DFT results

hexagonal Co4PtNi [P-6m2] was studied in EAM (force field), where its elastic constant C44 equals 60.95 GPa, its Poisson's ratio (Hill average) equals 0.356, its longitudinal speed of sound in a polycrystal equals 4.749 km/s, its transverse speed of sound in a polycrystal equals 2.245 km/s and its elastic Debye temperature equals 331.3 K. Within PET-OMat-S (machine-learned potential), Mg3Hg2Zn3S8 [P3m1] is found to have an elastic constant C44 of 18.64 GPa, a Poisson's ratio (Hill average) of 0.334, a longitudinal speed of sound in a polycrystal of 4.526 km/s, a transverse speed of sound in a polycrystal of 2.259 km/s and an elastic Debye temperature of 265.6 K. rhombohedral MgCd6S7 [R3m] was studied in PET-OMAD-S (machine-learned potential), where its elastic constant C44 equals 14.38 GPa, its Poisson's ratio (Hill average) equals 0.374, its longitudinal speed of sound in a polycrystal equals 4.252 km/s, its transverse speed of sound in a polycrystal equals 1.909 km/s and its elastic Debye temperature equals 221.0 K. Within PET-OMat-S (machine-learned potential), rhombohedral Ti3VCrN5 [R3m] is found to have an elastic constant C44 of 167.5 GPa, a Poisson's ratio (Hill average) of 0.264, a longitudinal speed of sound in a polycrystal of 8.827 km/s, a transverse speed of sound in a polycrystal of 5.001 km/s and an elastic Debye temperature of 788.6 K. Within MACE-MPA-0 (machine-learned potential), trigonal In2Al2SbAs3 [P3m1] is found to have an elastic constant C44 of 22.19 GPa, a Poisson's ratio (Hill average) of 0.303, a Vickers hardness (empirical estimate) of 3.751 GPa, a longitudinal speed of sound in a polycrystal of 4.341 km/s, a transverse speed of sound in a polycrystal of 2.309 km/s and an elastic Debye temperature of 252.7 K. Within PET-OMat-S (machine-learned potential), tetragonal TaVCo4Mo2 [P-4m2] is found to have an elastic constant C44 of 91.17 GPa, a Poisson's ratio (Hill average) of 0.375, a longitudinal speed of sound in a polycrystal of 5.053 km/s, a transverse speed of sound in a polycrystal of 2.260 km/s and an elastic Debye temperature of 322.4 K. Within PET-OMat-S (machine-learned potential), rhombohedral SrNiSb2O6 [R3] is found to have an elastic constant C44 of 38.13 GPa, a Poisson's ratio (Hill average) of 0.283, a longitudinal speed of sound in a polycrystal of 4.358 km/s, a transverse speed of sound in a polycrystal of 2.396 km/s and an elastic Debye temperature of 323.3 K. trigonal In6As5Sb [P3m1] was studied in r2SCAN meta-GGA, where its elastic constant C44 equals 23.72 GPa, its Poisson's ratio (Hill average) equals 0.292, its Vickers hardness (empirical estimate) equals 3.977 GPa, its longitudinal speed of sound in a polycrystal equals 4.021 km/s, its transverse speed of sound in a polycrystal equals 2.181 km/s and its elastic Debye temperature equals 234.2 K. tetragonal ScMnPb [P4/nmm] was studied in SevenNet-l3i5 (machine-learned potential), where its elastic constant C44 equals 10.94 GPa, its Poisson's ratio (Hill average) equals 0.393, its longitudinal speed of sound in a polycrystal equals 3.146 km/s, its transverse speed of sound in a polycrystal equals 1.323 km/s and its elastic Debye temperature equals 163.6 K. Ga3Al3P4Sb2 [P3m1] (on the lattice of Ga3Al3P4As2) was studied in PET-OMAD-S (machine-learned potential), where its elastic constant C44 equals 30.06 GPa, its Poisson's ratio (Hill average) equals 0.349, its longitudinal speed of sound in a polycrystal equals 5.609 km/s, its transverse speed of sound in a polycrystal equals 2.698 km/s and its elastic Debye temperature equals 326.8 K. Within PET-MAD-S 1.6 (machine-learned potential), hexagonal La3RhIn3Sn2 [P-62m] is found to have an elastic constant C44 of 35.45 GPa, a Poisson's ratio (Hill average) of 0.286, a longitudinal speed of sound in a polycrystal of 3.455 km/s, a transverse speed of sound in a polycrystal of 1.892 km/s and an elastic Debye temperature of 209.4 K. Sr2Zn7Al [P-4m2] was studied in SevenNet-0 (machine-learned potential), where its elastic constant C44 equals 15.44 GPa, its Poisson's ratio (Hill average) equals 0.383, its longitudinal speed of sound in a polycrystal equals 3.427 km/s, its transverse speed of sound in a polycrystal equals 1.491 km/s and its elastic Debye temperature equals 182.5 K.